DFT results

KPaVO₄ [Imma] | r2SCAN+U | V spin moment magnitude (with SOC): 2.22 μ_B
CuHgPu₂O₈ [Pm] | r2SCAN | Cu spin moment magnitude (with SOC): 0.61 μ_B | Pu spin moment magnitude (with SOC): 1.69 μ_B